A lanthanum-on-zinc substitution in B4 ZnO (charge state +1) was studied in PBEsol (partly with r2SCAN force constants) + T-matrix (remark: not checked against measurements; the defect's scattering is probably a little low; a charged defect's resonance can depend on the cell's size), where its ν_res, lowest resonant scattering frequency of phonons, sharp or broad, from phase shifts equals 1.5 THz.
Hf on B's site in BN [F-43m] (charge +1) was studied in PBEsol (partly with r2SCAN force constants) + T-matrix (remark: not checked against measurements; the defect's scattering is probably a little low; a charged defect's resonance can depend on the cell's size; from a small supercell, whose images affect the defect strongly), where its ν_res, lowest resonant scattering frequency of phonons, sharp or broad, from phase shifts equals 3.5 THz.